First-principles data

amorphous HfO2 with 6.7 OH per 100 Å² of surface, Hf(NO3)4 adsorbed on a full inhibitor layer of butanethiol (bound by BuSH + OH* → C4H9S* + H2O; 3.3 per nm²), less one molecule per cell,, 1.19 nm² cell
functional: transition-state theory on HSE06-D3(BJ)//r2SCAN+rVV10
remark: not checked against measurements; one patch of a glass that a learned potential made; with estimated vibrations
Arrhenius parameter E_a of molecular desorption at 250 °C: 1.56 eV
log10 of the first-order rate constant for molecular desorption in s⁻¹ at 150 °C: 0.8
log10 of the first-order rate constant for molecular desorption in s⁻¹ at 250 °C: 4.3
log10 of the first-order rate constant for molecular desorption in s⁻¹ at 350 °C: 6.7

bare TiN(100), MoO2Cl2 adsorbed on a full inhibitor layer of 1-octanethiol (bound by OctSH → C8H17S* + ½ H2; 5.6 per nm²), less one molecule per cell,, 1.78 nm² cell
functional: rev-vdW-DF2//r2SCAN+rVV10
remark: not checked against measurements; the adsorbed precursor has a lower state, perhaps behind a barrier; the reference layer relaxed to a lower form
ΔE_ads for the molecularly adsorbed state (negative = stable): -0.39 eV

bare W(110), full inhibitor layer of (tert-butyl)(dimethylamino)dimethylsilane (bound by SiMe2(tBu)(NMe2) → SiC8H20N* + ½ H2), 1.48 nm² cell, 2.0 molecules per nm²
functional: RPBE//r2SCAN+rVV10
remark: r2SCAN+rVV10 missed its lab check on layers' densities and losses; its electronic state is in doubt
total reaction energy of the layer divided by its number of molecules: 1.06 eV